DFT results

r2SCAN+rVV10 predicts that CsIn₂AcBr₆ (space group No. 146) has a mean atoms-in-molecules (AIM) charge on Cs of 0.85 e, a mean atoms-in-molecules (AIM) charge on In of 0.72 e, a mean atoms-in-molecules (AIM) charge on Ac of 2.16 e and a mean atoms-in-molecules (AIM) charge on Br of -0.74 e.
r2SCAN gives YPt₂CuAl (space group No. 119) a mean atoms-in-molecules (AIM) charge on Y of 1.86 e, a mean atoms-in-molecules (AIM) charge on Pt of -1.89 e, a mean atoms-in-molecules (AIM) charge on Cu of -0.04 e and a mean atoms-in-molecules (AIM) charge on Al of 1.95 e.
r2SCAN gives YPd₄CuZn₂ (space group No. 166) a mean atoms-in-molecules (AIM) charge on Y of 1.74 e, a mean atoms-in-molecules (AIM) charge on Pd of -0.66 e, a mean atoms-in-molecules (AIM) charge on Cu of 0.22 e and a mean atoms-in-molecules (AIM) charge on Zn of 0.34 e.
r2SCAN gives Pr₄Mn₂As₅ (space group No. 164) a mean atoms-in-molecules (AIM) charge on Pr of 1.66 e, a mean atoms-in-molecules (AIM) charge on Mn of 0.82 e and a mean atoms-in-molecules (AIM) charge on As of -1.65 e.